{"compound": "ZnBaF4", "space_group": "R-3m, #166", "method": "SevenNet-0 (machine-learned potential)", "remark": "doubtful: the cell is unstable against strain in DFT", "elastic constant C11 [GPa]": 47.14, "elastic constant C12 [GPa]": 90.74, "elastic constant C13 [GPa]": 49.98, "elastic constant C33 [GPa]": 69.69, "elastic constant C44 [GPa]": 32.48}
{"compound": "Ru2Ge3", "space_group": "I4/mmm, #139", "method": "MACE-MPA-0 (machine-learned potential)", "elastic constant C11 [GPa]": 132.6, "elastic constant C12 [GPa]": 138.4, "elastic constant C13 [GPa]": 89.06, "elastic constant C33 [GPa]": 279.5, "elastic constant C44 [GPa]": 13.80}
{"compound": "NbZrF6", "space_group": "I4/mmm, #139", "system": "keeping the ZrVF6 lattice", "method": "MACE-MPA-0 (machine-learned potential)", "elastic constant C11 [GPa]": 263.6, "elastic constant C12 [GPa]": 32.57, "elastic constant C44 [GPa]": -17.23}
{"compound": "VSc", "space_group": "R-3m, #166", "method": "MACE-MPA-0 (machine-learned potential)", "elastic constant C11 [GPa]": 110.7, "elastic constant C12 [GPa]": 71.70, "elastic constant C13 [GPa]": 63.15, "elastic constant C33 [GPa]": 188.6, "elastic constant C44 [GPa]": 24.83}
{"compound": "body-centered cubic Ni", "method": "DFT (PBEsol)", "remark": "doubtful: the cell is unstable against strain in DFT", "elastic constant C11 [GPa]": 166.8, "elastic constant C12 [GPa]": 244.1, "elastic constant C44 [GPa]": 172.1}
{"compound": "ordered IrGe0.5Si0.5", "space_group": "P4/mmm, #123", "method": "PET-OMat-S (machine-learned potential)", "elastic constant C11 [GPa]": 336.1, "elastic constant C12 [GPa]": 103.4, "elastic constant C13 [GPa]": 58.74, "elastic constant C33 [GPa]": 391.6, "elastic constant C44 [GPa]": -64.29}
{"compound": "ZnPdAl2", "space_group": "Fm-3m", "method": "PET-OMAD-S (machine-learned potential)", "remark": "doubtful: the cell is unstable against strain in DFT", "elastic constant C11 [GPa]": 71.14, "elastic constant C12 [GPa]": 131.2, "elastic constant C44 [GPa]": 30.52}
{"compound": "HfTaC", "space_group": "P3m1", "method": "DFT (PBE)", "remark": "doubtful: the cell is unstable against strain in DFT", "elastic constant C11 [GPa]": 393.8, "elastic constant C12 [GPa]": 95.86, "elastic constant C13 [GPa]": 93.90, "elastic constant C33 [GPa]": 388.8, "elastic constant C44 [GPa]": -0.92}
{"compound": "SnZrSe4", "space_group": "P-4m2, #115", "method": "SevenNet-l3i5 (machine-learned potential)", "elastic constant C11 [GPa]": 59.83, "elastic constant C12 [GPa]": 76.21, "elastic constant C13 [GPa]": 45.19, "elastic constant C33 [GPa]": 72.46, "elastic constant C44 [GPa]": -14.15}
{"compound": "Mn2SrSi2", "space_group": "P4mm, #99", "method": "PET-OMat-S (machine-learned potential)", "elastic constant C11 [GPa]": 74.41, "elastic constant C12 [GPa]": 11.94, "elastic constant C13 [GPa]": 36.57, "elastic constant C33 [GPa]": 71.18, "elastic constant C44 [GPa]": -26.04}
{"compound": "CuSbTe2", "space_group": "R3m, #160", "method": "PET-OMat-S (machine-learned potential)", "elastic constant C11 [GPa]": 40.51, "elastic constant C12 [GPa]": 33.80, "elastic constant C13 [GPa]": 31.84, "elastic constant C33 [GPa]": 64.32, "elastic constant C44 [GPa]": -13.15}
{"compound": "CuLaAsCl", "space_group": "R3m, #160", "method": "PET-MAD-S 1.6 (machine-learned potential)", "elastic constant C11 [GPa]": 44.11, "elastic constant C12 [GPa]": 23.12, "elastic constant C13 [GPa]": 27.01, "elastic constant C33 [GPa]": 75.06, "elastic constant C44 [GPa]": -14.49}
{"compound": "Li2O", "space_group": "Pn-3m, #224", "method": "DFT (PBE)", "remark": "doubtful: the cell is unstable against strain in DFT", "elastic constant C11 [GPa]": 45.34, "elastic constant C12 [GPa]": 51.50, "elastic constant C44 [GPa]": 36.13}
{"compound": "cubic Ag2O", "space_group": "Pn-3m, #224", "method": "CHGNet 0.3.0 (machine-learned potential)", "elastic constant C11 [GPa]": 51.92, "elastic constant C12 [GPa]": 53.39, "elastic constant C44 [GPa]": -3.39}
{"compound": "SnCdO2", "space_group": "P4mm, #99", "method": "optB88-vdW", "remark": "doubtful: the cell is unstable against strain in DFT", "elastic constant C11 [GPa]": 44.09, "elastic constant C12 [GPa]": 69.02, "elastic constant C13 [GPa]": 17.24, "elastic constant C33 [GPa]": 21.43, "elastic constant C44 [GPa]": -6.37}
{"compound": "Pt2Y2PSb", "space_group": "R3m, #160", "method": "DFT (PBE)", "remark": "doubtful: the cell is unstable against strain in DFT", "elastic constant C11 [GPa]": 116.5, "elastic constant C12 [GPa]": 111.2, "elastic constant C13 [GPa]": 73.70, "elastic constant C33 [GPa]": 165.2, "elastic constant C44 [GPa]": -19.40}
{"compound": "tetragonal BiOCl", "method": "CHGNet 0.3.0+D3(BJ) (machine-learned potential)", "elastic constant C11 [GPa]": 94.33, "elastic constant C12 [GPa]": 60.90, "elastic constant C13 [GPa]": 37.49, "elastic constant C33 [GPa]": 37.20, "elastic constant C44 [GPa]": -13.17}
{"compound": "SnZnO2", "space_group": "P4mm, #99", "method": "MACE-MPA-0+D3(BJ) (machine-learned potential)", "elastic constant C11 [GPa]": 101.2, "elastic constant C12 [GPa]": 63.90, "elastic constant C13 [GPa]": 6.48, "elastic constant C33 [GPa]": 17.65, "elastic constant C44 [GPa]": -1.99}
{"compound": "Zr4CSb4", "space_group": "I4/mmm", "method": "PET-OMAD-S (machine-learned potential)", "elastic constant C11 [GPa]": 88.03, "elastic constant C12 [GPa]": 43.93, "elastic constant C13 [GPa]": 58.61, "elastic constant C33 [GPa]": 125.0, "elastic constant C44 [GPa]": -3.01}
{"compound": "AlTaN", "space_group": "P4/nmm, #129", "method": "PET-OMat-S (machine-learned potential)", "elastic constant C11 [GPa]": 349.2, "elastic constant C12 [GPa]": 153.9, "elastic constant C13 [GPa]": 80.91, "elastic constant C33 [GPa]": 171.4, "elastic constant C44 [GPa]": -26.53}
{"compound": "CuCdCeO4", "space_group": "I4mm, #107", "method": "SevenNet-0 (machine-learned potential)", "elastic constant C11 [GPa]": 233.8, "elastic constant C12 [GPa]": 146.6, "elastic constant C13 [GPa]": 52.61, "elastic constant C33 [GPa]": 162.6, "elastic constant C44 [GPa]": -11.60}
{"compound": "Mo2BaAs2", "space_group": "I4/mmm, #139", "method": "SevenNet-l3i5 (machine-learned potential)", "remark": "doubtful: the cell is unstable against strain in DFT", "elastic constant C11 [GPa]": 66.24, "elastic constant C12 [GPa]": 91.15, "elastic constant C13 [GPa]": 39.93, "elastic constant C33 [GPa]": 59.21, "elastic constant C44 [GPa]": 26.14}
{"compound": "SnInAuPd3", "space_group": "P3m1, #156", "method": "MACE-MPA-0 (machine-learned potential)", "elastic constant C11 [GPa]": 156.7, "elastic constant C12 [GPa]": 105.4, "elastic constant C13 [GPa]": 75.70, "elastic constant C33 [GPa]": 175.8, "elastic constant C44 [GPa]": 13.79}
{"compound": "BaBF4I", "space_group": "F-43m, #216", "method": "PET-MAD-S 1.6 (machine-learned potential)", "remark": "doubtful: the cell is unstable against strain in DFT", "elastic constant C11 [GPa]": 15.98, "elastic constant C12 [GPa]": 36.02, "elastic constant C44 [GPa]": -29.07}
{"compound": "PtCoFe2", "space_group": "R3m, #160", "method": "PET-OMat-S (machine-learned potential)", "elastic constant C11 [GPa]": 268.8, "elastic constant C12 [GPa]": 136.5, "elastic constant C13 [GPa]": 138.1, "elastic constant C33 [GPa]": 283.2, "elastic constant C44 [GPa]": -35.59}
{"compound": "TlLuTe2", "space_group": "I4/mcm, #140", "method": "PET-MAD-S 1.6 (machine-learned potential)", "remark": "doubtful: the cell is unstable against strain in DFT", "elastic constant C11 [GPa]": 26.09, "elastic constant C12 [GPa]": 7.84, "elastic constant C13 [GPa]": 12.91, "elastic constant C33 [GPa]": 59.66, "elastic constant C44 [GPa]": -5.55}
{"compound": "Co6MoTi", "space_group": "P-6m2, #187", "method": "EAM (force field)", "elastic constant C11 [GPa]": 159.4, "elastic constant C12 [GPa]": 211.8, "elastic constant C13 [GPa]": 97.23, "elastic constant C33 [GPa]": 278.6, "elastic constant C44 [GPa]": 41.87}
{"compound": "MnZn3", "space_group": "Pm-3m", "method": "DFT (PBE)", "remark": "not the ground state", "elastic constant C11 [GPa]": 121.3, "elastic constant C12 [GPa]": 72.81, "elastic constant C44 [GPa]": 77.62, "Poisson's ratio (Hill average)": 0.268, "longitudinal speed of sound in a polycrystal [km/s]": 4.479, "transverse speed of sound in a polycrystal [km/s]": 2.521}
{"compound": "CuSnO2", "space_group": "P4/nmm", "method": "PBE+D3(BJ)", "remark": "doubtful: the cell is unstable against strain in DFT", "elastic constant C11 [GPa]": 171.1, "elastic constant C12 [GPa]": 110.4, "elastic constant C13 [GPa]": 12.67, "elastic constant C33 [GPa]": 40.07, "elastic constant C44 [GPa]": -31.95}
{"compound": "Ba3SiSe", "space_group": "P3m1, #156", "method": "DFT (PBE)", "remark": "doubtful: the cell is unstable against strain in DFT", "elastic constant C11 [GPa]": 25.99, "elastic constant C12 [GPa]": 29.93, "elastic constant C13 [GPa]": 7.41, "elastic constant C33 [GPa]": 18.62, "elastic constant C44 [GPa]": -21.61}
{"compound": "YLuO3", "space_group": "R-3c", "method": "MACE-MPA-0 (machine-learned potential)", "elastic constant C11 [GPa]": -1934, "elastic constant C12 [GPa]": 2366, "elastic constant C13 [GPa]": 65.55, "elastic constant C33 [GPa]": 172.5, "elastic constant C44 [GPa]": 54.99}
{"compound": "Fe", "space_group": "Im-3m, #229", "system": "initial structure: BCC", "experimental value": "C11 234 GPa (single crystal, 300 K), C12 136 GPa (single crystal, 300 K), C44 116 GPa (α, 298 K)", "method": "DFT (PBEsol)", "elastic constant C11 [GPa]": 324.3, "elastic constant C12 [GPa]": 178.6, "elastic constant C44 [GPa]": 124.4}